Calculated properties

Calculations on ordered CuIn0.5Al0.5SeS (space group No. 5) with DFT (r2SCAN) yield a density of 4.78 g/cc, an energy above the convex hull of competing phases of 45 meV per atom and a cohesion energy of 3.81 eV/atom.
With DFT (r2SCAN), we obtain for BaAs3 (space group No. 12) a density of 5.36 g/cc, an energy above the convex hull of competing phases of -19 meV per atom, a cohesion energy of 3.44 eV/atom and a N(E_F) of 0.04 per eV per atom.